formula & space group & case & theory & remark & result \\
\hline
MoReS4 & P-6m2 & - & r2SCAN & - & magnetization M 0.16 μ_B/atom \\
NaAu2 & Fd-3m & -1.5% biaxial strain in the (001) plane & LDA & - & DOS(EF) 0.223 states/eV per atom; energy difference ΔE with respect to the unstrained lattice 3.350 meV per atom; ⟨σ∥⟩ (tension positive) -1.894 GPa \\
InAlNSb & R3m & +4.5% shear strain between [0001] and [1-100] & WC & - & average DOS within approximately ±0.2 eV of the Fermi level 0.250 states/eV per atom; energy difference ΔE with respect to the unstrained lattice 2.844 meV per atom; shearing stress 0.901 GPa \\
La2FeAlO6 & Fm-3m & at 3 GPa & PBEsol & doubtful: the cells may be in different spin or electronic states, so their differences needn't come from the stated change & average DOS within approximately ±0.2 eV of the Fermi level 0.704 states/eV per atom; spin polarisation in the vicinity of the Fermi level -22.92 %; highest spin moment of any atom 2.652 μB \\
SnSi2 & Fm-3m & - & LDA & - & E_f 0.78 eV per atom \\
bismuthinite (bismuth sulphide) & - & -1.2% biaxial strain in the (001) plane & r²SCAN+D3(BJ) & - & energy difference ΔE with respect to the unstrained lattice 1.890 meV per atom; ⟨σ∥⟩ (tension positive) -0.979 GPa \\
Ir2Cu & I4/mcm & - & MACE-MPA-0 (machine-learned potential) & - & V/N 13.7 Å3/atom \\
Mg3Cu3As4 & P-43m & - & PBE & - & average DOS within approximately ±0.2 eV of the Fermi level 0.508 states/eV per atom \\
Y2GaN3 & P3m1 & on the lattice of In2GaN3 & AM05 & - & directionally averaged hole effective mass (harmonic mean) 2.221 mₑ \\
gold & I4/mmm & - & PBEsol & - & average DOS within approximately ±0.2 eV of the Fermi level 0.288 states/eV per atom; Fermi-surface average of vF 13.69 10⁵ m/s \\
Ge2VSbTe5 & P3m1 & +0.8% biaxial strain in the (0001) plane & HSE06 & - & highest spin moment of any atom 2.104 μB \\
lithium metaarsenite & P3m1 & - & LDA & - & me* 1.00 mₑ \\
Ge8SSe3Te4 & C2/m & - & PET-MAD-S 1.6 (machine-learned potential) & - & K0 55 GPa \\
AlB7N8 & P-6m2 & - & PBE+D3(BJ) & - & calculated E_gap 2.38 eV \\
BaMo6S8 Chevrel phase & - & +0.8% biaxial strain in the (0001) plane & PET-OMat-S (machine-learned potential) & - & energy difference ΔE with respect to the unstrained lattice 0.742 meV per atom; ⟨σ∥⟩ (tension positive) 0.716 GPa \\
Ag3Pd3Sn2 & Pm & - & LDA & - & average DOS within approximately ±0.2 eV of the Fermi level 0.341 states/eV per atom \\